Simulation summary

potassium cadmium phosphide (KCdP) (P4/nmm) by r²SCAN+rVV10 => volume 25.3 Å³ per atom
cesium rubidium sulfide (CsRbS2) (Pnma) by r²SCAN+rVV10 => volume 36.4 Å³ per atom